DFT results

fluorinated monoclinic HfO2(-111), with 18.3 F per nm², reaction Hf* + 4 F* + 4 Zn(C2H5)2(g) → Hf vacancy + Hf(C2H5)4(g) + 4 ZnF(C2H5)(g) at a top Hf atom (originally bonded to 6 F; already out on the surface, 6.3 Å from its lattice site), in a rebuilt form of the surface, 1.31 nm² cell
functional: r2SCAN+rVV10
remark: this method missed its lab check on which materials etch; the surface has many rebuilt forms, and lower ones may exist; the surface is metastable, as it has a lower form
overall reaction energy per atom removed: 7.47 eV